## non-crystalline Si₄O₅N₂, one triplet O2 molecule, at one cell's bottleneck, in a ring of 6 Si, 3 N and 3 O atoms, centred 1.85 Å from the nearest atom of the undisturbed glass, closest contact O to O 2.47 Å, at the transition state
r2SCAN+rVV10 results
remark: a learned potential made the glass; the search can miss sites where the gas takes an electron or reacts
net AIM charge on the molecule: -0.09 e
integrated spin density on the molecule divided by the free-molecule value: 0.96
bond length of the molecule: 1.225 Å
displacement of the most displaced atom of the amorphous host: 0.62 Å
glass strain energy: 0.41 eV

## amorphous SiCN:H with a hydrogen content of 21 at.% (simulation cell Si₄₆N₃₂C₂₆H₂₈), one NH3 molecule, at the saddle point, passing through a ring of 9 Si, 3 C and 6 N at one cell's bottleneck, centered 1.9 Å from the nearest atom of the glass before gas insertion, closest approach H to H 1.66 Å
r2SCAN+rVV10 results
remark: the glass is a bond-switching model; for the intact gas, which may also react with the glass
net AIM charge on the molecule: -0.02 e
greatest distance between bonded atoms of the molecule: 1.015 Å
displacement of the most displaced atom of the amorphous host: 1.38 Å
glass strain energy: 0.40 eV

## low-density amorphous SiO₂, one H2 molecule, transition-state structure in the ring of 9 Si and 9 O forming one cell's limiting constriction, whose centre lies 2.68 Å from the nearest atom of the undistorted network, shortest contact 2.52 Å from guest H to host O
r2SCAN+rVV10 results
remark: the glass is a bond-switching model; one of the path's saddles is unconfirmed, so the barrier may be too low
net AIM charge on the molecule: 0.00 e
bond length of the molecule: 0.744 Å
displacement of the most displaced atom of the amorphous host: 0.06 Å
glass strain energy: 0.01 eV

## a-C:H (36 at.% H, C₉₆H₅₄), one H2 molecule, at the saddle point for passage through one cell's bottleneck, whose centre lies 1.69 Å from the closest atom of the undistorted glass network, closest approach 1.77 Å between H and H
r2SCAN+rVV10 results
remark: the glass is a bond-switching model
net AIM charge on the molecule: 0.00 e
bond length of the molecule: 0.740 Å
displacement of the most displaced atom of the amorphous host: 0.20 Å
glass strain energy: 0.09 eV

## amorphous SiCN:H with a hydrogen content of 39 at.% (simulation cell Si₃₆N₂₂C₂₈H₅₄), one CH4 molecule, at the saddle point, passing through a ring of 12 Si, 5 C and 7 N at one cell's bottleneck, centered 1.4 Å from the nearest atom of the glass before gas insertion, closest approach H to H 1.85 Å
r2SCAN+rVV10 results
remark: the glass is a bond-switching model
net AIM charge on the molecule: -0.02 e
greatest distance between bonded atoms of the molecule: 1.092 Å
displacement of the most displaced atom of the amorphous host: 1.24 Å
glass strain energy: 0.94 eV

## non-crystalline SiOCN with 11 atom % H (represented by Si₄₀O₄₀N₁₈C₁₀H₁₄), one triplet O2 molecule, site of lowest insertion energy in one supercell, nearest atom of the unperturbed glass 2.8 Å from its center, tightest contact O–H 2.66 Å, thermal motion neglected
r2SCAN+rVV10 results
remark: the glass is a bond-switching model; the search can miss sites where the gas takes an electron or reacts
net AIM charge on the molecule: -0.02 e
integrated spin density on the molecule divided by the free-molecule value: 0.99
bond length of the molecule: 1.226 Å
displacement of the most displaced atom of the amorphous host: 0.01 Å
glass strain energy: 0.00 eV

## methylated silica glass (SiCOH) with equal numbers of methyl groups and Si atoms (simulation cell Si₂₂C₂₂O₃₃H₆₆), one HF molecule, TS geometry at one supercell's bottleneck, centred 0.51 Å from the nearest atom of the empty host, with a closest H–O contact of 1.57 Å
r2SCAN+rVV10 results
remark: the glass is a bond-switching model; a lower path may be missing
net AIM charge on the molecule: -0.05 e
bond length of the molecule: 0.960 Å
displacement of the most displaced atom of the amorphous host: 2.07 Å
glass strain energy: 0.36 eV

## amorphous SiO₂ with one OH group per six Si atoms (Si₃₆O₇₅H₆ model), one HF molecule, site of lowest insertion energy in one supercell, nearest atom of the unperturbed glass 2.06 Å from its center, tightest contact H–O 1.59 Å, thermal motion neglected
r2SCAN+rVV10 results
remark: the glass is a bond-switching model
net AIM charge on the molecule: -0.03 e
bond length of the molecule: 0.970 Å
displacement of the most displaced atom of the amorphous host: 0.36 Å
glass strain energy: 0.15 eV

## F-doped silicon oxide (SiOF) with 7 at.% F (amorphous Si₃₆F₈O₆₈ model), one H2O molecule, site of lowest insertion energy in one supercell, nearest atom of the unperturbed glass 2.54 Å from its center, tightest contact H–F 2.00 Å, thermal motion neglected
r2SCAN+rVV10 results
remark: the glass is a bond-switching model
net AIM charge on the molecule: 0.01 e
greatest distance between bonded atoms of the molecule: 0.968 Å
displacement of the most displaced atom of the amorphous host: 0.24 Å
glass strain energy: 0.10 eV